| compound | symmetry | theory | result |
|---|---|---|---|
| AgPd2O3 | P-3m1, #164 | r2SCAN | gap slope with pressure -4.3 meV/GPa; theoretical gap slope with log volume 0.38 eV; theoretical least direct gap slope with log volume 0.93 eV; hydrostatic bulk modulus 88.1 GPa |
| C26H32N4O8Zn | P-1, #2 | r2SCAN+rVV10 | gap slope with pressure -102 meV/GPa; theoretical gap slope with log volume 1.61 eV; theoretical least direct gap slope with log volume 1.49 eV; hydrostatic bulk modulus 15.8 GPa |
| Ca3ZnCoO6 | C2/c, #15 | r2SCAN+U | gap slope with pressure -16.2 meV/GPa; theoretical gap slope with log volume 2.24 eV; theoretical least direct gap slope with log volume 2.16 eV; log moment slope with log volume 0.95; hydrostatic bulk modulus 138 GPa |
| Sr3BN3 | P4/mmm, #123 | r2SCAN | gap slope with pressure 20.8 meV/GPa; theoretical gap slope with log volume -1.50 eV; theoretical least direct gap slope with log volume -1.55 eV; hydrostatic bulk modulus 72.3 GPa |
| BaI2·2H2O | C2/c | r2SCAN | gap slope with pressure 169 meV/GPa; theoretical gap slope with log volume -4.01 eV; theoretical least direct gap slope with log volume -3.84 eV; hydrostatic bulk modulus 23.7 GPa |
| Ca3WO6 | C2/m, #12 | r2SCAN | gap slope with pressure 20.4 meV/GPa; theoretical gap slope with log volume -2.60 eV; theoretical least direct gap slope with log volume -2.87 eV; hydrostatic bulk modulus 128 GPa |
| FeCrF6 | R-3 | r2SCAN+U | gap slope with pressure 8.2 meV/GPa; theoretical gap slope with log volume -0.25 eV; theoretical least direct gap slope with log volume -0.32 eV; log moment slope with log volume -0.01; hydrostatic bulk modulus 30.6 GPa |
| C11H14O4 | P21, #4 | r2SCAN+rVV10 | gap slope with pressure -45.7 meV/GPa; theoretical gap slope with log volume 0.78 eV; theoretical least direct gap slope with log volume 0.62 eV; hydrostatic bulk modulus 17.1 GPa |
| Ca2PtH4 | Pmmn, #59 | r2SCAN | gap slope with pressure -9.1 meV/GPa; theoretical gap slope with log volume 0.45 eV; theoretical least direct gap slope with log volume 0.59 eV; hydrostatic bulk modulus 49.0 GPa |
| MoCl3 | P-31c | r2SCAN+U+rVV10 | gap slope with pressure -44.1 meV/GPa; theoretical gap slope with log volume 0.80 eV; theoretical least direct gap slope with log volume 0.42 eV; log moment slope with log volume 0.08; hydrostatic bulk modulus 18.1 GPa |
| Mo3Te4Se2 | P3m1, #156 | r2SCAN+rVV10 | gap slope with pressure 47.1 meV/GPa; theoretical gap slope with log volume -1.46 eV; theoretical least direct gap slope with log volume -1.46 eV; hydrostatic bulk modulus 31.0 GPa |
| C10H10O2 | P-1, #2 | r2SCAN+rVV10 | gap slope with pressure -63.2 meV/GPa; theoretical gap slope with log volume 0.84 eV; theoretical least direct gap slope with log volume 0.86 eV; hydrostatic bulk modulus 13.2 GPa |